crystal & space group & method & result \\
\hline
TlBiZnCl6 & P-31c, #163 & r2SCAN+rVV10 & hull distance 46 meV atom⁻¹; cohesion energy 2.88 eV per atom; calculated density 4.33 g/cm³; formation energy per atom including spin-orbit coupling -1.199 eV per atom \\
Sn2VF6 & C2/c, #15 & r2SCAN+U & DOS effective mass m_d* of the conduction band 1.9 m_0; CB effective density of states at 300 K 6.5e+19 cm^-3; spacing of the two lowest conduction bands in the spin channel of the CBM 0.02 eV; DOS effective mass m*_DOS (holes) 33 m_0; hole effective density of states (Nv) at 300 K 4.7e+21 cm^-3; VB1–VB2 splitting in the spin channel of the VBM 0.01 eV \\
LaMg2Cu9 & P63/mmc & r²SCAN & bandwidth of hyperbolic dispersion 0.00 eV; mean imaginary dielectric constant ε₂ due to interband transitions at wavelengths of 800 to 2500 nm 59 \\
CaScMgIn & F-43m, #216 & r²SCAN & Ca-3d N(E_F) per eV per Ca atom 0.57; Sc-3d N(E_F) per eV per Sc atom 1.03; In-5s N(E_F) per eV per In atom 0.004; In-5p N(E_F) per eV per In atom 0.073 \\
Y4N3 & Pm-3m & r²SCAN & shortest Y–N bond length 2.45 Å \\
YNiZn4 & Pmma & r²SCAN & free-carrier plasma energy without interband screening 4.18 eV; minimum unscreened plasma energy over polarizations 2.80 eV; position of the lowest plasmon resonance 13.47 eV; Q_LSP (−ε′/ε″) at 633 nm 0.18; solar absorptance at zero transmittance 37 %; VLT (10 nm film) 26 % \\
AlW4S8 & F-43m, #216 & r²SCAN & mean Bader effective charge Q_B of Al 2.33 e; mean Bader effective charge Q_B of W 1.38 e; mean Bader effective charge Q_B of S -0.98 e \\
HfCoGa5 & P4/mmm & r²SCAN & real dielectric function ε_1(633 nm) 1.8; imaginary permittivity ε″ at 633 nm 21 \\
Ba2SrBi2 & P4/mbm & r2SCAN+rVV10 & ε_2^inter(3 eV) 13; ε_2^inter(5 eV) 5.9 \\
BaMgIn2Ga & I-4m2, #119 & r²SCAN & V_zz(Ba) 4.58 ×10²¹ V/m²; asymmetry parameter of the electric field gradient at Ba 0.00; modulus of the barium nuclear quadrupole coupling e²Qq/h 26.1 MHz; highest nuclear quadrupole resonance frequency of barium 13.1 MHz; V_zz(Mg) -1.41 ×10²¹ V/m²; asymmetry parameter of the electric field gradient at Mg 0.00 \\
C15b LaMgNi4 & - & r²SCAN & Curie temperature 74 K; T_ord (mean field) 89 K; Curie-Weiss temperature θ_CW 89 K; magnon bandwidth 330 meV \\
MgNi9Al2 & P4/mmm & r²SCAN & formation energy per atom -0.29 eV per atom \\
Ho2Au2Sn & P4_2/mnm, #136 & r²SCAN & elastic shear modulus 39.4 GPa; tensile modulus 103 GPa; Poisson's ratio ν 0.31; calculated density 12.3 g/cm³; B 89.3 GPa; Ranganathan–Ostoja-Starzewski anisotropy index 0.36 \\
La2ZrIr4Ge3 & P-4m2 & r²SCAN & modulus of the zirconium nuclear quadrupole coupling e²Qq/h 19.6 MHz; highest nuclear quadrupole resonance frequency of zirconium 5.88 MHz \\
HfCrMn & Pm, #6 & r²SCAN & net magnetic moment μ 0.02 μB per atom \\
Na2AgPuBr6 & P2_1/c, #14 & r2SCAN+U & normalized first moment of the occupied Br 4p projected density of states about the VBM -2.34 eV \\
Sc2Co2In & Immm, #71 & r²SCAN & V_zz(Sc) -1.32 ×10²¹ V/m²; asymmetry parameter of the electric field gradient at Sc 0.59; modulus of the scandium nuclear quadrupole coupling e²Qq/h 7.01 MHz; highest nuclear quadrupole resonance frequency of scandium 1.45 MHz; V_zz(Co) 1.31 ×10²¹ V/m²; asymmetry parameter of the electric field gradient at Co 0.08 \\
K4GeO4 & P2_1/c, #14 & r²SCAN & m_e* (13° from [101]) 0.45 m_0; b-axis electron effective mass 0.46 m_0; m_e* (14° from [10−1]) 0.47 m_0 \\
VMoTe4 & P-6m2, #187 & r2SCAN+rVV10 & energy separation between the spin-up and spin-down valence band maxima 0.02 eV; fully spin-polarised energy range at the bottom of the conduction band 0.10 eV \\
La3YCu2 & Pmc21 & r²SCAN & 5d orbital population per La atom (occupied states) 2.5; DOS-weighted average of E − E_F over occupied La 5d states -1.42 eV; 4f orbital population per La atom (occupied states) 0.1; DOS-weighted average of E − E_F over occupied La 4f states -1.18 eV; 4d orbital population per Y atom (occupied states) 1.9; DOS-weighted average of E − E_F over occupied Y 4d states -1.27 eV \\
BaIrO2 & Cmcm, #63 & HSE & max. abs. magnetic moment per Ir atom (within atomic spheres) 0.25 Bohr magnetons \\
ZrSbS4 & C2/m, #12 & r2SCAN+rVV10 & shortest Zr–S bond length 2.57 Å; shortest Sb–S bond length 2.60 Å \\
Ca2LaAgF8 & I4/mmm, #139 & r2SCAN + SOC & r2SCAN-calculated gap including spin-orbit effects 3.87 eV \\
Ca6Zn2O & P21/c & r²SCAN & shortest Ca–O bond length 2.44 Å; shortest Ca–Zn bond length 3.03 Å \\